Simulation summary

Task: estimate the PBE0-D3(BJ)//ωB97X-D3(BJ) result for the gas-phase ion-pair formation e⁻ + SiCl3(OtBu) → SiCl2(OtBu)⁺ + Cl⁻ + e⁻ (remark: not checked against measurements).
Answer: thermochemical threshold energy at 0 K 8.18 eV

Task: estimate the r2SCAN-D4//ωB97X-D3(BJ) result for the process e⁻ + CH2SiH3 → SiH3 + CH2⁻ (dissociative attachment, gas phase) (parent molecule: silylmethyl radical) (remark: not checked against measurements).
Answer: thermochemical threshold energy at 0 K 3.43 eV

Q: What does CCSD(T)//ωB97X-D3(BJ) give for the gas-phase ion-pair formation e⁻ + HfCpH2 → HfCpH⁺ + H⁻ + e⁻ (remark: not checked against measurements)?
A: The thermochemical threshold energy at 0 K is 8.64 eV.

Q: What does ωB97M-V//ωB97X-D3(BJ) give for the gas-phase dissociative ionization e⁻ + GeH2MeCl → GeHMeCl⁺ + H + 2 e⁻ (remark: not checked against measurements)?
A: The thermochemical threshold energy at 0 K is 10.87 eV.

Q: What does r2SCAN-D4//ωB97X-D3(BJ) give for the gas-phase dissociative electron attachment e⁻ + isoprene → CH2CHCCH2⁻ + CH3 (parent molecule: 2-methyl-1,3-butadiene) (remark: not checked against measurements)?
A: The thermochemical threshold energy at 0 K is 2.90 eV.

Task: estimate the ωB97M-V//ωB97X-D3(BJ) result for the gas-phase dissociative electron attachment e⁻ + SbCl2(OEt) → SbCl2 + OEt⁻ (remark: not checked against measurements).
Answer: thermochemical threshold energy at 0 K 1.50 eV

Q: What does B2GP-PLYP-D3(BJ)//ωB97X-D3(BJ) give for the gas-phase ion-pair formation e⁻ + WCp(CO)2 → W(CO)2⁺ + Cp⁻ + e⁻ (remark: not checked against measurements; a ground state's spin is unsure)?
A: The thermochemical threshold energy at 0 K is 10.59 eV.

Q: What does B2GP-PLYP-D3(BJ)//ωB97X-D3(BJ) give for the gas-phase dissociative ionization e⁻ + HfBr2 → HfBr⁺ + Br + 2 e⁻ (remark: not checked against measurements)?
A: The thermochemical threshold energy at 0 K is 11.53 eV.

Q: What does B2GP-PLYP-D3(BJ)//ωB97X-D3(BJ) give for the gas-phase dissociative electron attachment e⁻ + CoCl2(PMe3) → CoCl(PMe3) + Cl⁻ (remark: not checked against measurements)?
A: The thermochemical threshold energy at 0 K is -0.33 eV.

Task: estimate the r2SCAN-D4//ωB97X-D3(BJ) result for the gas-phase dissociative electron attachment e⁻ + Sr(allyl)2 → Sr(allyl) + allyl⁻ (remark: not checked against measurements).
Answer: thermochemical threshold energy at 0 K 1.94 eV

Task: estimate the B2GP-PLYP-D3(BJ)//ωB97X-D3(BJ) result for the gas-phase dissociative electron attachment e⁻ + SnMe(vinyl) → Sn(vinyl)⁻ + CH3 (remark: not checked against measurements).
Answer: thermochemical threshold energy at 0 K 1.35 eV

Task: estimate the B2GP-PLYP-D3(BJ)//ωB97X-D3(BJ) result for e + IrOF3 → F + IrOF2+ + 2e (dissociative ionization, gas phase) (remark: not checked against measurements).
Answer: thermochemical threshold energy at 0 K 13.27 eV

Q: What does ωB97M-V//ωB97X-D3(BJ) give for the gas-phase dissociative ionization e⁻ + Ru(C2H4)(CO)4 → Ru(CO)4⁺ + C2H4 + 2 e⁻ (remark: not checked against measurements; far from the other functionals)?
A: The thermochemical threshold energy at 0 K is 8.38 eV.

Q: What does CCSD(T)//ωB97X-D3(BJ) give for the gas-phase dissociative electron attachment e⁻ + Sn(OH)(OiPr) → Sn(OiPr) + OH⁻ (remark: not checked against measurements)?
A: The thermochemical threshold energy at 0 K is 2.36 eV.

Task: estimate the B2GP-PLYP-D3(BJ)//ωB97X-D3(BJ) result for e + ZrH3 → H + ZrH2+ + 2e (dissociative ionization, gas phase) (remark: not checked against measurements).
Answer: thermochemical threshold energy at 0 K 10.01 eV

Q: What does r2SCAN-D4//ωB97X-D3(BJ) give for the gas-phase dissociative electron attachment e⁻ + BCl(OH) → BCl + OH⁻ (remark: not checked against measurements)?
A: The thermochemical threshold energy at 0 K is 3.31 eV.

Task: estimate the CCSD(T)//ωB97X-D3(BJ) result for the process e⁻ + MoF(NH2) → MoF + NH2⁻ (dissociative attachment, gas phase) (remark: not checked against measurements).
Answer: thermochemical threshold energy at 0 K 2.83 eV

Task: estimate the B2GP-PLYP-D3(BJ)//ωB97X-D3(BJ) result for the gas-phase dissociative ionization e⁻ + BMeBr → BMe⁺ + Br + 2 e⁻ (remark: not checked against measurements).
Answer: thermochemical threshold energy at 0 K 11.95 eV

Task: estimate the B2GP-PLYP-D3(BJ)//ωB97X-D3(BJ) result for the gas-phase dissociative electron attachment e⁻ + AlMe3(thf) → AlMe3⁻ + THF (thf: tetrahydrofuran) (remark: not checked against measurements).
Answer: thermochemical threshold energy at 0 K 1.11 eV

Task: estimate the CCSD(T)//ωB97X-D3(BJ) result for the gas-phase ion-pair formation e⁻ + MeCH=NH → CH2CHNH⁺ (rearranged) + H⁻ + e⁻ (parent molecule: ethanimine) (remark: not checked against measurements).
Answer: thermochemical threshold energy at 0 K 11.37 eV

Q: What does B2GP-PLYP-D3(BJ)//ωB97X-D3(BJ) give for e + POI2 → I + POI+ + 2e (dissociative ionization, gas phase) (remark: not checked against measurements)?
A: The thermochemical threshold energy at 0 K is 10.21 eV.

Q: What does ωB97M-V//ωB97X-D3(BJ) give for the gas-phase dissociative ionization e⁻ + ZrF(OH) → Zr(OH)⁺ + F + 2 e⁻ (remark: not checked against measurements; a ground state's spin is unsure)?
A: The thermochemical threshold energy at 0 K is 12.78 eV.

Q: What does B2GP-PLYP-D3(BJ)//ωB97X-D3(BJ) give for O⁻ production by DEA to gas-phase BOF2 with BF2 as the neutral fragment (remark: not checked against measurements)?
A: The thermochemical threshold energy at 0 K is 4.23 eV.

Q: What does r2SCAN-D4//ωB97X-D3(BJ) give for the gas-phase dissociative electron attachment e⁻ + YCl3(OMe2) → YCl2(OMe2)⁻ (as loosely held pieces) + Cl (remark: not checked against measurements)?
A: The thermochemical threshold energy at 0 K is 5.32 eV.

Task: estimate the B2GP-PLYP-D3(BJ)//ωB97X-D3(BJ) result for the gas-phase ion-pair formation e⁻ + MgH(OMe) → MgH⁺ + OCH3⁻ + e⁻ (remark: not checked against measurements).
Answer: thermochemical threshold energy at 0 K 9.64 eV

Task: estimate the r2SCAN-D4//ωB97X-D3(BJ) result for the gas-phase dissociative ionization e⁻ + GaMe2Cl → GaMe2⁺ + Cl + 2 e⁻ (remark: not checked against measurements).
Answer: thermochemical threshold energy at 0 K 10.69 eV

Task: estimate the r2SCAN-D4//ωB97X-D3(BJ) result for the gas-phase dissociative ionization e⁻ + SbOF2 → SbOF + F⁺ + 2 e⁻ (remark: not checked against measurements).
Answer: thermochemical threshold energy at 0 K 20.66 eV

Q: What does ωB97M-V//ωB97X-D3(BJ) give for the gas-phase dissociative ionization e⁻ + SiBr(NMe2)3 → Si(NMe2)3 + Br⁺ + 2 e⁻ (remark: not checked against measurements)?
A: The thermochemical threshold energy at 0 K is 16.12 eV.

Task: estimate the ωB97M-V//ωB97X-D3(BJ) result for the EI fragmentation Zr(SiCl3)Cl3 + e⁻ → [SiCl3]⁺ + ZrCl3 + 2e⁻ (gas phase) (remark: not checked against measurements).
Answer: thermochemical threshold energy at 0 K 10.21 eV

Task: estimate the CCSD(T)//ωB97X-D3(BJ) result for the gas-phase ion-pair formation e⁻ + RuClBr2 → RuBr2⁺ + Cl⁻ + e⁻ (remark: not checked against measurements; a ground state's spin is unsure).
Answer: thermochemical threshold energy at 0 K 8.29 eV

Task: estimate the r2SCAN-D4//ωB97X-D3(BJ) result for the gas-phase dissociative ionization e⁻ + GeMeF → GeMe + F⁺ + 2 e⁻ (remark: not checked against measurements).
Answer: thermochemical threshold energy at 0 K 22.96 eV

Q: What does PBE0-D3(BJ)//ωB97X-D3(BJ) give for the gas-phase dissociative ionization e⁻ + HfCp(OH) → Hf(OH) + Cp⁺ + 2 e⁻ (remark: not checked against measurements)?
A: The thermochemical threshold energy at 0 K is 12.57 eV.